silicon (Si), complex formed by the Cl interstitial and S on a lattice site, charge 0, spin 1/2, about Cs symmetry, nucleus: Cl with 1 Si at 2.09 Å, part of the defect, 2.76 Å from the atom with the most spin by HSE06 => quadrupole coupling eQVzz/h of ³⁵Cl -37.6 MHz, field-gradient asymmetry η 0.05, net spin on the atom (in its Voronoi cell) 0.028 electrons, net s spin on the atom (in its PAW sphere) 0.009 electrons, net p spin on the atom (in its PAW sphere) -0.006 electrons, net d spin on the atom (in its PAW sphere) 0.007 electrons
aluminum nitride (AlN), substitutional Cl on the N site, charge +1, spin 1/2, about Cs symmetry, nucleus: Cl with 4 Al at 2.28 to 2.46 Å, part of the defect, 2.46 Å from the atom with the most spin by PBEsol on HSE06 geometries => quadrupole coupling eQVzz/h of ³⁵Cl 4.76 MHz, net spin on the atom (in its Voronoi cell) 0.002 electrons